DFT results

1. ordered MgSe₀.₈S₀.₂ (Immm), point defect N_{S}: r²SCAN with HSE06 band edges (remark: further charges may be stable) E(0/1−) - E_VBM 0.16 eV, E_CBM - E(0/1−) 2.53 eV
2. 3C-SiC, point defect Zn_{Si}: hybrid DFT (HSE06) E(1+/0) - E_VBM 0.32 eV, E_CBM - E(1+/0) 1.91 eV, E(0/1−) - E_VBM 0.83 eV, E_CBM - E(0/1−) 1.40 eV, E(1−/2−) - E_VBM 1.38 eV, E_CBM - E(1−/2−) 0.85 eV
3. Ge(SeO₃)₂ (P2₁/c), point defect Ga_{Ge}: r²SCAN with HSE06 band edges FWHM at 300 K of the luminescence from electron capture by a centre of charge 0 0.66 eV
4. CuAu-type In₀.₅Ga₀.₅As, (Si_{Ga}–V_{In}) defect complex, alloy with ordered site occupancy: hybrid DFT (HSE06) (remark: Si_Ga–v_In(-1) can rearrange into a lower defect; Si_Ga–v_In can rearrange into a lower defect; v_In can rearrange into a lower defect) E_b (energy released on pairing) for (Si_{Ga}-V_{In})′ from Si_{Ga}• + V_{In}′′ 0.66 eV